GaIn12Ca3 [P4/mmm]; r2SCAN; abs. cross section per particle volume (small sphere in water, 400–700 nm): 7.9 μm²/μm³; abs. cross section per particle volume (small sphere in water, 700–1350 nm): 1.4 μm²/μm³
Cr3MnSe8 [R-3m]; r²SCAN+rVV10; heat of formation: -0.66 eV/atom